Task: estimate the PW6B95-D3(BJ)//ωB97X-D3(BJ) result for the gas-phase reaction GeH2(NH2)2 + NH3 → GeH(NH2)3 + H2.
Answer: enthalpy change of the reaction at 298 K -12.3 kJ/mol

Q: What does r²SCAN+rVV10//rev-vdW-DF2 give for Ru(EtCp)2 adsorbed on Ru(10-15) precovered with 11.8 H per nm² (1.69 nm² of surface per periodic cell) (remark: the same calculation in rev-vdW-DF2 missed its lab check on clean surfaces; an adsorbate's ring lies on the surface, and has nearly left its metal; an adsorbed state may be short-lived)?
A: The surface binding energy of the adsorbate, E_b (negative if bound) is -2.25 eV and the ΔΔE_ads vs. clean surface (positive = weaker binding) is 1.39 eV.

Task: estimate the r²SCAN+rVV10 result for an N atom (in C8H26N4Zr; bonded to 2 C and Zr; one of 2 alike) of reacted Zr(NMe2)4 (turned into C8H26N4Zr (with H2 from the slab, on O)) on hydroxylated m-HfO2(001) at a bridging OH coverage of 7.6 nm⁻² (surface coverage 0.95 nm⁻²) (remark: other products may be lower).
Answer: minimum bond distance r_min(N–C) 1.44 Å, largest bond length d(N–C) 1.45 Å, length of the N–Zr bond 2.08 Å and height relative to the topmost heavy atom of the surface before adsorption 2.8 Å

Q: What does r²SCAN+rVV10 give for a single Mn adatom on Au(111) under 1.5% of biaxial tension (remark: not checked against measurements)?
A: The hopping diffusion barrier E_hop along the lowest-barrier direction is 0.066 eV and the adatom–surface atom exchange barrier, E_ex is 0.504 eV.

Q: What does optB88-vdW//rev-vdW-DF2 give for AlH(CH3)2(ads) → AlH(CH3)(ads) + CH3(ads) on iPr-dad-precovered Al/Ni-terminated NiAl(110) (1.2 iPr-dad per nm²) (1.64 nm² cell, iPr-dad: 1,4-diisopropyl-1,4-diazabutadiene) (remark: this method puts whole depositions too far uphill)?
A: The reaction energy E_rxn, non-interacting separate adsorbates is 0.48 eV.

Task: estimate the PBEsol ΔSCF on r²SCAN+rVV10 geometries result for an Al atom (in C4H10AlO; bonded to O and C, and to 2 O of the surface) of the adsorbed product of the step O-H* + AlMe2(OiPr) → O-AlMe(OiPr)* + CH4 on OH- and H-passivated Ge(100)-2×1 (one of each per dimer, OH lining one side of the row and H the other) (surface coverage 0.78 nm⁻²) (remark: not checked against measurements; the product may have lower forms).
Answer: Al 2p3/2 core-level shift relative to Al bonded to O and 2 C in gas-phase AlMe2(OiPr) -1.66 eV

Q: What does RPBE//rev-vdW-DF2 give for NiCl2(ads) on (Ni,Si)-terminated NiSi(111) with Cl preadsorbed at 6.9 nm⁻² (1.16 nm² of surface per periodic cell) (remark: the same calculation in rev-vdW-DF2 missed its lab check on clean surfaces; the layer rearranges into a higher form than its reference, and a lower one may exist)?
A: The surface binding energy of the adsorbate, E_b (negative if bound) is -0.79 eV.

Q: What does RPBE//rev-vdW-DF2 give for the dissociation of adsorbed MoBr4 into adsorbed MoBr3 and Br on CH3-precovered Mo(110) (7.1 CH3 per nm²) (1.12 nm² of surface per periodic cell) (remark: the clean surface's value is doubtful)?
A: The ΔE_TS relative to the clean surface (gas-phase reference for both) is 5.83 eV.

Task: estimate the r²SCAN result for the recoil ejection of Si from the surface of bare 4H-SiC(11-20) (Si bonded to 3 C atoms of the slab and 0.23 Å lower than the highest atom, initial velocity along the outward normal, 1.07 nm² supercell, T = 0 K).
Answer: mean d_Si-C to the surface prior to the kick 1.79 Å

Task: estimate the r²SCAN ΔSCF on r²SCAN+rVV10 geometries result for a Si atom (in CH3Cl2Si; bonded to C and 2 Cl, and to Si of the surface) of reacted SiMeCl3 (split into CH3Cl2Si (on Si and Ti) and Cl (on Ti)) on bare C54-TiSi2(001) (coverage 0.64 per nm²) (remark: its lab check passed, but had no case like this; the thin slab distorts; the surface is metastable, as it has a lower form; other products may be lower).
Answer: Si 2p3/2 core-level binding energy relative to E_F (calibrated against one experimental peak) 101.72 eV, Si 2p3/2 core-level shift with respect to the substrate line 2.74 eV, ΔBE_initial(Si 2p3/2) vs. substrate peak 2.04 eV and final-state component of the Si 2p3/2 CLS (referenced to the substrate line) 0.70 eV

Task: estimate the r²SCAN-D4//ωB97X-D3(BJ) (ωB97X-V for some structures) result for the gas-phase reaction Mo(MeCp)(CO)2(NO) + Si(NH2)4 → Mo(NHSi(NH2)3)(CO)2(NO) + MeCpH (second reactant: a molecular model of an amino group; surface modeled: silicon nitride; MeCpH: 1-methylcyclopentadiene) (remark: not checked against measurements; the saddle lies below the separated products; another of the model's groups binds in the highest saddle, which may lie too low).
Answer: activation enthalpy ΔH‡ at 298 K for the singlet pathway from isolated reactants 72.8 kJ/mol

Task: estimate the LDA result for antipolar orthorhombic (Pbca) HfO2 with Al on 12.5% of the cation sites and compensating vacancies on 3.12% of the O sites (clamped to the polar phase's (001) plane at 0% biaxial strain, in its own lowest orientation, one quasi-random Hf28Al4O62 cell) (remark: not checked against measurements; a more distorted form of the stress-free polar phase is lower).
Answer: relative energy with respect to the ferroelectric Pca2_1 film -3.9 meV per formula unit